1. CuGaW2O6 (space group R3), +1.6% biaxial strain in the (0001) plane: GGA-PBEsol frequency of the lowest Γ-point optical mode (negative values denote imaginary frequencies) -193.5 cm^-1
2. Sc3Ru2Au (space group P4/mmm): GGA-PBEsol frequency of the lowest Γ-point optical mode (negative values denote imaginary frequencies) 80.76 cm^-1, 300 K lattice-scattering resistivity along c 7.623 μΩ cm, electron-phonon coupling strength λ 0.157, electron mean free path (EMFP) at 300 K 19.25 nm
3. LaScCu2O2Te2 (space group P4mm, No. 99), in the unit cell of LuScCu2O2Te2: r²SCAN frequency of the lowest Γ-point optical mode (negative values denote imaginary frequencies) 59.65 cm^-1
4. Ba2HfTiRh2P4 (space group C222, No. 21): PET-OMAD-S (machine-learned potential) frequency of the lowest Γ-point optical mode (negative values denote imaginary frequencies) 80.73 cm^-1
5. Cu2SiSe3 (space group Cmc2_1, No. 36): PET-OMAD-S (machine-learned potential) frequency of the lowest Γ-point optical mode (negative values denote imaginary frequencies) 45.20 cm^-1
6. Pb4SSeTe2 (space group P3m1, No. 156): GGA-PBEsol frequency of the lowest Γ-point optical mode (negative values denote imaginary frequencies) 21.85 cm^-1
7. PbGe4C (space group I-4m2, No. 119), under 3 GPa: r²SCAN frequency of the lowest Γ-point optical mode (negative values denote imaginary frequencies) 20.82 cm^-1
8. Rb2TeS2 (space group Cmc21), +2% biaxial strain in the (001) plane: r²SCAN frequency of the lowest Γ-point optical mode (negative values denote imaginary frequencies) 38.97 cm^-1, mean electronic dielectric constant ε∞ 4.534, n_avg (long-wavelength limit, mean over directions) 2.129
9. WRu2Ni (space group P4/mmm, No. 123): MACE-MPA-0 (machine-learned potential) frequency of the lowest Γ-point optical mode (negative values denote imaginary frequencies) 117.9 cm^-1
10. Hf2S3Se (space group Pm), -2.25% biaxial strain in the (100) plane, other dimensions held: r2SCAN+D3(BJ) frequency of the lowest Γ-point optical mode (negative values denote imaginary frequencies) 62.49 cm^-1
11. CdHgZn3Se5 (space group Imm2, No. 44): r²SCAN frequency of the lowest Γ-point optical mode (negative values denote imaginary frequencies) 24.00 cm^-1, average κL at 300 K 2.122 W/mK, mean κ_lat of the monoisotopic crystal at T = 300 K 2.161 W/mK
12. Ta2Li (space group P21/m), at 5 GPa: CHGNet 0.3.0 (machine-learned potential) (remark: doubtful: it relaxed to a cell whose proportions differ from the given one's by over 8%) frequency of the lowest Γ-point optical mode (negative values denote imaginary frequencies) 58.98 cm^-1